Calculated properties

When Hf substituting for one W atom in the first layer of the W(100) surface is calculated with BEEF-vdW on rescaled rev-vdW-DF2 geometries (remark: the same calculation in rev-vdW-DF2 missed its lab check on pure metals), the E_f(Hf_W) with respect to solid Hf and W is -1.44 eV and the E_segr from a like site at 4.6 Å depth to this site (negative if exothermic) is -1.64 eV.
When Mo_Si in the topmost plane of tetragonal WSi₂(112) (Si termination) is calculated with BEEF-vdW on rescaled rev-vdW-DF2 geometries (remark: the same calculation in rev-vdW-DF2 missed its lab check on pure metals), the E_f(Mo_Si) with respect to solid Mo and Si is 1.77 eV and the E_segr from a like site at 4.4 Å depth to this site (negative if exothermic) is -0.29 eV.
When substitutional In at a site 4.6 Å below the Nb(110) surface is calculated with BEEF-vdW on rescaled rev-vdW-DF2 geometries (remark: the same calculation in rev-vdW-DF2 missed its lab check on pure metals), the ΔE for host + InH₃(g) → host with In in place of one Nb + 3/2 H₂(g) + Nb(s) is -2.06 eV.
When substitutional C at a site 0.3 Å below the Ru(10-11) surface (structural relaxation displaces carbon from the site) is calculated with r2SCAN+rVV10 on rescaled rev-vdW-DF2 geometries (remark: the same calculation in rev-vdW-DF2 missed its lab check on pure metals), the reaction energy for C substitution on the Ru site, consuming CH₄(g) and producing 2 H₂(g) and Ru(s) is 2.44 eV and the E_segr from a like site at 4.4 Å depth to this site (negative if exothermic) is -2.34 eV.
We ran r2SCAN+rVV10 on rescaled rev-vdW-DF2 geometries on the Ga_Ni defect 1.7 Å beneath the Ni/Si-terminated (111) surface of NiSi (axes chosen so that b < a < c) (remark: the same calculation in rev-vdW-DF2 missed its lab check on pure metals; metastable, as the impurity lies lower away from the site) and found that its E_f(Ga_Ni) vs. GaH₃(g) − 3/2 H₂(g) and FM solid Ni is 0.35 eV and its E_segr from a like site at 4.0 Å depth to this site (negative if exothermic) is -0.53 eV.
We ran RPBE on rescaled rev-vdW-DF2 geometries on substitutional Sc at the Co site 0.7 Å below the Si-terminated CoSi₂(111) surface (structural relaxation displaces scandium from the site) (remark: the same calculation in rev-vdW-DF2 missed its lab check on pure metals; the thin clean slab is slightly more stable with its upper planes slid; metastable, as a structure with a displaced host atom lies lower) and found that its energy to replace one cobalt atom with scandium, using solid scandium and ferromagnetic solid cobalt as reservoirs is 0.66 eV.
When Ir on Ni's site in amorphous Ni60Nb40 (mean over sites) is calculated with r²SCAN (remark: not checked against measurements; a learned potential made the glass; only 2 sites gave a value), the substitutional energy with respect to bulk iridium and bulk nickel is -0.53 eV.
We ran PBEsol on r2SCAN geometries on Ge substituting for Ti in amorphous Ti₄₂C₁₇N₄₁ (mean of the per-site values) (remark: not checked against measurements; a learned potential made the glass) and found that its substitutional energy with respect to bulk germanium and bulk titanium is 4.52 eV.